We ran r2SCAN meta-GGA on N on O's site with added H near the interface of amorphous Al2O3 on bixbyite In2O3(001) (0.1 Å into the bixbyite In2O3 from interface 1) (remark: one site in one model; shallow levels aren't counted; the passivant doesn't stay bonded at the defect; includes a wider rearrangement of the stack) and found that its stable charge with the Fermi level at the VBM of bixbyite In2O3 is 4 e and its stable charge with the Fermi level at the CBM of bixbyite In2O3 is 0.00 e.